At the r2SCAN meta-GGA level, La16Ni8O33 (I-4, no. 82) shows a max. atomic moment of 1.53 μB, a saturation magnetisation μ_0M_s of 0.00 T, an absolute spin polarisation at the Fermi level of 3 % and an E(lowest non-FM order) − E(FM) of -22 meV per magnetic atom.